Calculated properties

We ran PET-OMat-S (machine-learned potential) on rhombohedral SnHg2Zn2Se5 (#160) (remark: without LO-TO splitting) and found that its ω_max(Γ) is 197 cm^-1.

When tetragonal Hg4S3Se (#115) is calculated with N12 (remark: without LO-TO splitting), the ω_max(Γ) is 260 cm^-1.

When orthorhombic IrRh2Co2Pt3 (#69) is calculated with MACE-MPA-0 (machine-learned potential) (remark: without LO-TO splitting), the ω_max(Γ) is 231 cm^-1.

We ran PET-MAD-S 1.6+D3(BJ) (machine-learned potential) on monoclinic C5H5BrIN (#11) (remark: without LO-TO splitting) and found that its ω_max(Γ) is 3220 cm^-1.

When monoclinic Sr2GaP2O8F2 (#14) (biaxial ε∥ = -0.75%, (001) plane) is calculated with PBEsol (remark: without LO-TO splitting), the ω_max(Γ) is 1050 cm^-1.

We ran r²SCAN+D3(BJ) on triclinic CH3N3O2Se (#2) (under 6 GPa pressure) (remark: without LO-TO splitting) and found that its ω_max(Γ) is 3232 cm^-1.

We ran rVV10 on monoclinic C8H6S2 (#14) (strained +3.6% in shear between [001] and [010]) (remark: without LO-TO splitting) and found that its ω_max(Γ) is 3166 cm^-1.

When Tl2MoBr5I (I4mm) is calculated with SevenNet-l3i5 (machine-learned potential) (remark: without LO-TO splitting), the ω_max(Γ) is 223 cm^-1.

We ran MACE-MPA-0 (machine-learned potential) on tetragonal trinickel boride (#121) (remark: without LO-TO splitting) and found that its ω_max(Γ) is 505 cm^-1.

We ran PBEsol on tetragonal CrNi5Cu2 (#139) (remark: without LO-TO splitting) and found that its ω_max(Γ) is 297 cm^-1.

When tetragonal Mn5FeCo4 (#123) is calculated with SevenNet-l3i5 (machine-learned potential) (remark: without LO-TO splitting), the ω_max(Γ) is 285 cm^-1.

When monoclinic C16H8Br2As2O2 (#14) is calculated with rVV10 (remark: doubtful: the cells may differ in a second way, such as a distortion that only some of them made, so their differences needn't come from the stated change; without LO-TO splitting), the ω_max(Γ) is 3454 cm^-1.

We ran PET-OMat-S (machine-learned potential) on tetragonal Ti5Ni4Pt (#123) (remark: without LO-TO splitting) and found that its ω_max(Γ) is 255 cm^-1.

When monoclinic Mn7Ni3 (#12) is calculated with PBEsol (remark: not the ground state; doubtful; without LO-TO splitting), the ω_max(Γ) is 289 cm^-1.

When NaCd2AlTe4 (I-42m) is calculated with MACE-MPA-0+D3(BJ) (machine-learned potential) (remark: doubtful: it relaxed to a cell whose proportions differ from the given one's by over 8%; without LO-TO splitting), the ω_max(Γ) is 311 cm^-1.

When Fe3N2 (R-3c) is calculated with r2SCAN (remark: without LO-TO splitting), the ω_max(Γ) is 636 cm^-1.